DFT results

At the rev-vdW-DF2 level, SiCl₄ on Si-terminated tetragonal MoSi₂(112) with 4.0 N(CH₃)₂ nm⁻² preadsorbed (1.24 nm² surface supercell) shows an adsorbate Cl–Si bond length of 2.04 Å.
At the DFT-r2SCAN level, N diffusion along the Σ5 (001) twist grain boundary in bcc Mo (remark: this method missed its lab check) shows an energy penalty for substitutional occupancy by N relative to its most stable state there of 1.77 eV and a relative energy of interstitial N, referenced to the most stable N state there of 0.00 eV.
According to r²SCAN-D4//ωB97X-D3(BJ), gaseous B(NH2)(NHtBu)2 (name: aminobis(tert-butylamino)borane) (remark: this method's mean absolute error is over its lab check's limit) has a first vertical ionization energy of 7.44 eV.
According to optB86b-vdW on r²SCAN geometries, Ag substituting for Mo (AgMo) in dimolybdenum carbide (Mo₂C) [Pbcn] (remark: not checked against measurements) has a heat of solution of silver (references: bulk Ag and bulk Mo) of 2.82 eV.
At the RPBE level, Cu substituting for Al at the coincidence interface of Al₃Sc(111) with N-terminated wurtzite AlN(000-1) (one solute per 1.16 nm² of interface, lattice-matched at 4:13 surface cells with a 13.9° twist, mismatch strain of 3.2% and 3.2% taken up by AlN) (remark: not checked against measurements; an idealized interface, with no sites tried inside the AlN) shows an E_seg at the most stable segregation site, relative to a substitutional site in bulk Al₃Sc (negative if bound) of -0.08 eV.
According to DFT-r2SCAN, Al diffusion in Rh (bulk) (remark: this method missed its lab check) has an Al_Rh–V_Rh pair migration barrier of 1.70 eV.
According to rev-vdW-DF2, the band of the Hf-O stretch of O bonded to Hf and La (mixed with the Si-O stretch of OH bonded to Hf and Si; one mode per cell) at the reacting site after the step La-O-H* + HfCl4 → La-O-HfCl3* + HCl (earlier: LaCp3 binds at O-H and loses Cp as CpH, then H2O replaces the grafted group's Cp with OH, releasing CpH (twice)) on SiO₂(101) (α-cristobalite, 4.9 single silanols/nm²) (1.6 nm² supercell) (remark: not checked against measurements; the product may have lower forms) has an IR band intensity per simulation cell (electric field along the surface normal) of 3.0 km/mol.
At the DFT-r2SCAN level, Ta substituting for Ga (TaGa) in cubic gallium arsenide (most stable geometry for each charge state) shows a min eig(Pij), elastic dipole tensor, q = +1, EF − E_VBM = 0 (positive for expansion) of 2.9 eV, a second-largest principal value of the elastic dipole tensor Pij at q = +1 with the Fermi level at the valence band edge (positive sign for expansion) of 4.8 eV and a P_max(q = +1, EF = E_VBM), largest eigenvalue of the elastic dipole tensor (positive = expansion) of 4.8 eV.
According to HSE06 on r²SCAN geometries, an O atom (bonded to 3 In and 1 Zn; 2.88 Å from the defect) at an O vacancy (charge 0; the missing O was bonded to 1 In, 1 Ga and 1 Zn; nearest metals Ga at 1.4 Å, Zn at 1.6 Å, In at 2.1 Å, Zn at 3.3 Å and Zn at 3.4 Å) in amorphous indium gallium zinc oxide with an atomic ratio of In:Ga:Zn = 5:1:3 (remark: such values missed their lab check; a learned potential made the glass) has a ¹⁷O quadrupole coupling C_Q (eQV_zz/h) of 2.15 MHz.
According to PBEsol on HSE06 geometries, Fe substituting for Ti (FeTi) in rutile titanium dioxide (charge -1, spin 5/2, about D2h symmetry, nucleus: Ti with 6 O at 1.90 to 2.05 Å, 3.51 Å from the atom with the most spin, mean of 4 alike) (remark: not checked against measurements) has a CQ(⁴⁷Ti) of -12.7 MHz.
At the DFT-r2SCAN level, a Ga atom (bonded to 4 O; 3.17 Å from the defect) at an O vacancy with two H 2.2 and 4.7 Å away (charge +2; as one H on metal and a hydroxyl; the missing O was bonded to 2 In, 1 Ga and 1 Zn; the metals nearest to the vacant site are Zn at 2.0 Å, Ga at 2.1 Å, In at 2.5 Å, In at 2.9 Å and Ga at 3.2 Å) in amorphous indium gallium zinc oxide with an atomic ratio of In:Ga:Zn = 1:2:1 (remark: not checked against measurements; a learned potential made the glass; without the cell's charged background, about 0.2 eV higher per unit of positive charge; with the core hole its sign may differ) shows an initial-state Ga 1s binding energy relative to the average for gallium in the defect-free film of 0.20 eV and an initial-state ΔBE(Ga 1s) vs. the same atom without the defect of 0.18 eV.
At the ωB97M-V/SMD//B3LYP-D4 level, the aqueous cleavage of the Al-O bond of Al(OH)2(H2O)-OSi(OH)3 (a cluster model of a silicate of Al) by two HF (3 additional explicit water molecules, 1 M preassociated etchant, incoming ligand binds to the metal first) (remark: this method missed its lab check; includes the metal's uptake of water; the metal may hold too few waters; forms with a further bridge, which can be much lower, were left out) shows a reactant-complex free energy at 25 °C, referenced to the free reactants of -36.0 kJ mol⁻¹ and a free energy of intermediate 1 (bond not yet cleaved, new ligand other than water bound to the metal) at 25 °C with respect to the separated reactants of -75.1 kJ mol⁻¹.